First-principles data

We ran LC-ωPBE-D3(BJ)/SMD//B3LYP-D4 with no outer waters on the aqueous equilibrium [AsCl3] + Cl⁻ ⇌ [AsCl4]⁻ (remark: the same calculation in ωB97M-V/SMD missed its lab check; the method's mean absolute error on like measurements is 8.8 log units) and found that its log10 of the binding constant at 25 °C is 0.4. We ran PBE0-D3(BJ)/SMD//B3LYP-D4 with no outer waters on [CoF(H2O)5]⁺(aq) + F⁻(aq) ⇌ [CoF2(H2O)4](aq) + H2O (remark: the same calculation in ωB97M-V/SMD missed its lab check; the method's mean absolute error on like measurements is 8.8 log units) and found that its log10 of the binding constant at 25 °C is 10.1. We ran LC-ωPBE-D3(BJ)/SMD//B3LYP-D4 with no outer waters on the aqueous equilibrium [Cu(H2O)6]²⁺ + P2O7⁴⁻ ⇌ [Cu(P2O7)(H2O)4]²⁻ + 2 H2O (ligand, in any protonation state: pyrophosphate) (remark: the same calculation in ωB97M-V/SMD missed its lab check; the method's mean absolute error on like measurements is 8.8 log units) and found that its log10 of the binding constant at 25 °C is 33.2. When the aqueous equilibrium [FeCl2(H2O)4]⁺ + Cl⁻ ⇌ [FeCl3(H2O)3] + H2O is calculated with ωB97M-V/C-PCM//B3LYP-D4 with no outer waters (remark: the same calculation in ωB97M-V/SMD missed its lab check), the log10 of the binding constant at 25 °C is 9.2.